Simulation summary

crystal & space group & case & method & remark & result \\
\hline
KTiPSe$_5$ & C2/m, monoclinic & (110) facet, slab thickness = 13.5 Å & LDA & doubtful: it includes the strain energy of another functional's geometry & surface energy 0.39 J/m2 \\
Hf$_4$Rh$_3$Zn & I4/mmm, tetragonal & - & GGA-PBEsol & - & bulk modulus 154 GPa \\
MgGa$_2$Te$_4$ & I$\bar{4}$2m, tetragonal & (101) facet, slab thickness = 10.7 Å & r²SCAN & - & electron affinity 4.11 eV \\
Cs2ThI6 & P-3m1 & (10-10) surface, 21.7 Å film & r2SCAN+rVV10 & - & ionization potential 5.77 eV \\
BaSrCdAs$_2$ & Cmc2$_1$, orthorhombic & (100) facet, slab thickness = 9.0 Å & GGA-PBEsol & - & surface energy 0.86 J/m2 \\
BaZrO3 & I4/mcm & Ti substituting for Ba, 1 in 6 & r2SCAN+D3(BJ) & - & net spin moment of the cell 2 μB; largest spin moment on one atom 1.337 μB \\
Sc4CSe2S & Cmmm & - & r²SCAN & - & density 4.412 g/cm³; mean distance to the nearest neighbour 2.478 Å; lattice constant a 7.464 Å; lattice constant b 10.57 Å; lattice constant c 3.645 Å; mean distance from Se to its 6 nearest neighbours 2.638 Å \\
CsMoO$_3$ & P2$_1$/m, monoclinic & (110) facet, slab thickness = 8.0 Å & LDA & - & electron affinity 3.02 eV \\
Ag$_2$HgGeS$_4$ & I$\bar{4}$2m, tetragonal & selenium dopant on a sulfur site (Se$_{S}$), 1 out of 16 & r2SCAN+rVV10 & - & substitution energy 0.24 eV \\
Sc$_4$Ru$_3$Ga & R$\bar{3}$m, rhombohedral & neutral ruthenium vacancy defect (Vac$_{Ru}$) (8-fold site), 32-atom supercell & optB88-vdW & - & density of states within about 0.4 eV of the Fermi level 0.532 states/eV per atom \\
RbKCaH$_4$ & I4mm, tetragonal & - & PET-OMAD-S (machine-learned potential) & - & lowest optical phonon at the zone centre (negative if imaginary) 72.59 cm⁻¹ \\
Sr$_2$Bi$_2$O$_2$S$_3$ & C2/m, monoclinic & - & GGA-PBEsol & - & formation energy -1.58 eV/atom \\
Co8Ge3Si5 & R3 & - & HSE & - & calculated gap between filled and empty levels 0.055 eV; calculated widest gap near the Fermi level 0.304 eV \\
CaNi4Si6 & I-42m & - & r2SCAN+rVV10 & - & formation energy -0.37 eV/atom \\
Ta2MnFe & P4/mmm & (110) surface, 6.4 Å film & HSE & - & work function 4.60 eV \\
ScNiSn & Pnma, orthorhombic & (100) facet, slab thickness = 13.2 Å & HSE & - & density of states within about 0.2 eV of the Fermi level 0.300 states/eV per atom \\
CoNi$_2$ & C2/c, monoclinic & (001) facet, slab thickness = 12.0 Å & r²SCAN & - & mean distance to the nearest neighbour 2.418 Å; distance between the film's outermost nuclei 9.980 Å; shortest distance between two atoms 2.385 Å \\
Sn$_{12}$GeSiO$_{16}$ & P3m1, trigonal & neutral tin vacancy defect (Vac$_{Sn}$) (site 3 of 4), 30-atom cell, chemical potentials of the pure elements & HSE & doubtful: it includes the strain energy of another functional's geometry & formation energy 3.73 eV \\
HfNbTi2C4 & Cm & (010) surface, 7.8 Å film & GGA-PBEsol & - & surface energy 3.73 J/m2 \\
TlSbO4 & Cmmm & (010) surface, 10.8 Å film & MS2 & - & ionization potential 7.46 eV \\
MgTi$_5$ & P$\bar{6}$m2, hexagonal & (11$\bar{2}$0) facet, slab thickness = 7.3 Å & HISS & - & work function 3.51 eV \\
Ga$_6$P$_3$As$_2$Sb & Pm, monoclinic & neutral arsenic vacancy defect (Vac$_{As}$) (site 2 of 2), 24-atom cell, chemical potentials of the pure elements & MACE-MPA-0 (machine-learned potential) & - & formation energy 2.43 eV \\
LaY$_3$In$_2$ & - & (110) thin film, ~9 Å slab cut parallel to {10-10} of the hexagonal parent structure, with Al occupying the outermost In sites & GGA-PBEsol & - & mean distance to the nearest neighbour 3.018 Å; height between the outermost atoms 7.567 Å; distance from a replaced site to the nearest atom of the rest of the film 2.867 Å \\
CuTeSe & P2$_1$3, cubic & (001) facet, slab thickness = 9.4 Å & BLYP & doubtful: it includes the strain energy of another functional's geometry & surface energy -0.15 J/m2 \\